Within HSE03, a 2D slab of ordered Zr<sub>0.5</sub>Ti<sub>0.5</sub>Te<sub>1.5</sub>Se<sub>0.5</sub> (remark: doubtful: it includes the strain energy of another functional's geometry) is found to have an energy of mixing from ZrTiSe4 and ZrTiTe4 as such sheets of 11.51 meV/atom.
Within PET-OMat-S (machine-learned potential), a 2D slab of ordered Zr<sub>0.5</sub>Ti<sub>0.5</sub>Te<sub>1.25</sub>Se<sub>0.75</sub> is found to have an energy of mixing from ZrTiSe4 and ZrTiTe4 as such sheets of 6.032 meV/atom.